formula, space group, case, functional, remark, result
MgZnO2, P4/nmm, "Zn-site Cu, 1 in every 8 substituted", DFT (LDA), "doubtful: the run may have ended in a false, metastable or unconverged electronic or spin state", net magnetic moment of the simulation cell (spin only) 0.000 Bohr magnetons; maximum site-projected spin moment 0.000 Bohr magnetons
GaAlPAs, P3m1, "P-site Si, 1 in every 9 substituted", DFT-PBEsol, doubtful, net magnetic moment of the simulation cell (spin only) 0.113 Bohr magnetons; maximum site-projected spin moment 0.009 Bohr magnetons
BaIrRhCu, R3m, "neutral Cu vacancy, 32-atom simulation cell", DFT-PBEsol, doubtful, net magnetic moment of the simulation cell (spin only) 5.342 Bohr magnetons
LaCu2BiO2Se2, P4mm, "Se-site As (site 2 of 2), 1 in every 8 substituted", DFT-PBEsol, doubtful, net magnetic moment of the simulation cell (spin only) 0.307 Bohr magnetons; maximum site-projected spin moment 0.035 Bohr magnetons